Computed values

AgInO2 in P4mm by PBE+D3 (remark: doubtful) -> electronic density of states near the Fermi level (within about 0.2 eV) 0.332 states/eV per atom, average electron speed at the Fermi level 1.913 10⁵ m/s
RuCo3Cu2 in Pmmm by DFT (LDA) -> electronic density of states near the Fermi level (within about 0.2 eV) 1.146 states/eV per atom, spin polarisation of the electronic states near the Fermi level -42.02 %, largest single-site spin moment (m_max) 1.579 μB
AuScZn2 in Fm-3m by DFT-PBE -> electronic density of states near the Fermi level (within about 0.2 eV) 0.328 states/eV per atom, average electron speed at the Fermi level 6.477 10⁵ m/s
Pt4InGa in P-6m2 by DFT (LDA) -> electronic density of states near the Fermi level (within about 0.2 eV) 0.289 states/eV per atom
Pd2GeSi in Pmn21, +1.5% uniaxial strain along [001], other dimensions held by DFT (r2SCAN) -> electronic density of states near the Fermi level (within about 0.2 eV) 0.247 states/eV per atom
NbTiSiGe in Pmmm by DFT-PBE -> electronic density of states near the Fermi level (within about 0.2 eV) 0.610 states/eV per atom, average electron speed at the Fermi level 4.599 10⁵ m/s
ReMoSSe3 in P3m1 by DFT (LDA) -> electronic density of states near the Fermi level (within about 0.2 eV) 0.574 states/eV per atom, largest single-site spin moment (m_max) 0.000 μB
Ni3Cu in Pmmm by DFT-PBEsol -> electronic density of states near the Fermi level (within about 0.2 eV) 1.410 states/eV per atom, average electron speed at the Fermi level 1.987 10⁵ m/s, spin polarisation of the electronic states near the Fermi level -72.22 %, largest single-site spin moment (m_max) 0.546 μB